Task: estimate the DFT-HSE06 result for a (101) slab of Ra$_2$TeH$_2$ (slab thickness of about 8 Å, indexed in the ordered cell, H atoms nearest the surface replaced with Cl).
Answer: calculated VBM–CBM gap 2.8 eV